| crystal | symmetry | functional | N(E_F) with SOC [per eV per atom] |
|---|---|---|---|
| YUPo4 | Imm2 | r2SCAN+rVV10 | 0.60 |
| LiCaSn | P-6m2 | DFT (r2SCAN) | 0.33 |